Crystal & Symmetry & Case & Method & Result & observed \\
\hline
HgO & Pm-3m & on the lattice of CdO & HSEsol & theoretical E$_g$ 0.00 eV & unstrained HgO (Pnma): band gap 2.2 eV \\
Zn$_2$NiCo$_{11}$Ru$_2$ & I4/mmm & under biaxial strain of +1% in the (001) plane & DFT-PBEsol & magnetization M 0.78 μ_B/atom & - \\
Pd$_5$NbSi & P4/mmm & - & DFT-r2SCAN & bulk modulus B 197 GPa & - \\
Ag$_5$Ti & Cmmm & using the MnAg$_5$ cell parameters & DFT-HSE06 & theoretical E$_g$ 0.00 eV & - \\
ZnPtTaLi & F$\bar{4}$3m & - & DFT-HSE06 & bulk modulus B 173 GPa & - \\
FeLiNa$_2$H$_6$ & P$\bar{3}$m1 & FM configuration & DFT (LDA) & density of states within about 0.4 eV of the Fermi energy 0.389 states/eV per atom; spin polarization near E$_F$ -99.48 %; largest atomic spin magnetic moment 0.987 μ_B & - \\
FeMnS3 & P21/m & - & DFT-PBEsol & lattice parameter along the a axis 5.704 Å; b 3.241 Å; c-axis lattice parameter 7.885 Å; mass per unit volume 4.814 g cm⁻³; mean nearest-neighbor separation 2.238 Å; cell angle beta (conventional cell) 101.6 deg & - \\
GaAlZnFeSc$_4$ & R3m & - & PET-OMat-S (machine-learned potential) & mean atomic volume 18.2 Å3/atom & - \\
C$_{10}$H$_6$N$_2$O$_4$ & P$\bar{1}$ & 1.5 GPa & r2SCAN+D3(BJ) & softest optical mode frequency at q = 0 (negative if unstable) 56.04 cm^-1 & - \\
Ta2WVS8 & Imm2 & - & r2SCAN+D3(BJ) & density of states within about 0.4 eV of the Fermi energy 0.515 states/eV per atom & - \\
C$_{12}$H$_8$O$_4$S$_4$ & C222$_1$ & - & DFT (LDA) & theoretical minimum direct band gap 1.464 eV & - \\
SrAg2SeTe & P3m1 & -1.5% biaxial strain in the (10-10) plane & DD-PBE0 & theoretical minimum direct band gap 1.104 eV & - \\